SnIn2Cd3O8 (Cm, no. 8), (010)-plane biaxial strain: +1.6% / SevenNet-l3i5+D3(BJ) (machine-learned potential) / average volume per atom 14.8 Å^3/atom
HfGeSi2O8 (I-4m2, no. 119) / SevenNet-0 (machine-learned potential) / average volume per atom 10.4 Å^3/atom
MnCa2GeO5 (Cm, no. 8) / PBE+U / average volume per atom 14.1 Å^3/atom
ZrAl2BaO6 (P4/mmm, no. 123) / rigid-ion Morse (force field) / average volume per atom 10.6 Å^3/atom